Calculated properties

Boltzmann equation in PET-MAD, on a structure that the potential relaxed and DFT didn't predicts that CaZrP2O8 in I-4m2 (temperature: 300, grain: 20) has an off-diagonal fraction κ_OD/κ_L at room temperature (phonon Boltzmann transport, MLFF) of 2.76 %, a relative contribution of four-phonon processes to the scattering of heat-carrying modes at room temperature, from the Boltzmann transport equation with a machine-learned potential of 6.2 %, a mean free path above which phonons carry half of the heat at room temperature (Boltzmann transport, machine-learned potential) of 31.8 nm, an aa component of the lattice thermal conductivity tensor at room temperature (phonon Boltzmann equation, ML interatomic potential) of 9.41 W/m·K, a lattice thermal conductivity along the b axis at room temperature from the Boltzmann transport equation with a machine-learning potential of 9.41 W/m·K and a c-axis lattice thermal conductivity at room temperature from the Boltzmann transport equation with a machine-learned potential of 15.85 W/m·K.
r2SCAN, of the electrons alone, at long wavelengths gives Hf2TiO6 in Pbcn an optical anisotropy Δn of 0.099 and a n of 2.242.
HSE06+D3 gives LiBe5NOF12 in #8 a calculated E_g (direct) of 4.69 eV, a theoretical density of 1.56 g/cc and a ΔE vs. competing phases of 37 meV/atom.
DFT-r2SCAN predicts that the (311) surface of MgZrOsSn in F-43m (remark: may be polar) has a surface energy per unit area of 1.50 J/m^2.
DFT-r2SCAN gives a (0 1 0) slab of wurtz-stannite Cu2HgSiSe4 a surface energy per unit area of 0.18 J/m^2.
HSE06+D3 gives Ge3TeSe2 in #156 a calculated E_g (direct) of 0.90 eV, a theoretical density of 5.73 g/cc and a ΔE vs. competing phases of 36 meV/atom.
derived from AMSET without the carriers' screening of phonons (r2SCAN's bands fitted to HSE06's, with spin-orbit coupling), and from the phonons' Boltzmann equation (r2SCAN+rVV10) gives WMoTe4 in P-6m2 (temperature: 300) a ZT_max (n-type, T = 900 K, κ_ph scaled from 300 K) of 0.8.
r2SCAN+rVV10 predicts that TiNbTe4 in P2/m has a formation energy of -0.66 eV/atom.
DFT-r2SCAN gives ScHf2ZrC4 in #166 a formation energy of -0.89 eV/atom.
DFT-r2SCAN gives ZrO2 in #60 a formation energy of -3.70 eV/atom. When ZrO2 (phase not stated) is measured, the formation enthalpy is -1100.6 kJ/mol (298 K).
DFT-r2SCAN gives Hf3C2N in #164 a formation energy of -1.41 eV/atom.
AMSET (on r2SCAN's bands) predicts that ordered Sn0.5Si0.5O2 in #63 (wavelength: 248, thickness: 2000, diameter: 80, bias: 5, gap: HSE06, bands: semilocal) has an electron drift mobility in the photodiode of 97.8 cm²/(V s) and a photodiode hole mobility μ_h of 8.9 cm²/(V s).
DFT-r2SCAN gives Sc2Ti3O9 in #15 a theoretical density of 4.11 g/cc, a ΔE vs. competing phases of 26 meV/atom and a cohesive energy of the solid of 6.90 eV/atom.
DFT-r2SCAN gives Gd8Sc8W7TeO48 in P1 a formation energy of -3.18 eV/atom.
r2SCAN+rVV10 gives Ge4S5 in #87 a magnetic moment of 0.00 μB per atom.
r2SCAN+rVV10 predicts that K2HgCl4 in #55 has a magnetic moment of 0.00 μB per atom.